Calculated properties

We ran r2SCAN+rVV10 on the reaction C2H5O* → C2H5* + O* at a full inhibitor layer of ethanol (bound by EtOH → C2H5O* + ½ H2; 5.7 per nm²) on clean (0001) surface of ruthenium (1.57 nm² surface unit cell) (remark: the reference surface relaxed to a lower form) and found that its Bader partial charge on the reacting Ru atom in the transition-state structure is 0.20 e, its Bader partial charge on the reacting C atom in the transition-state structure is 0.03 e and its Bader partial charge on the reacting O atom in the transition-state structure is -0.90 e.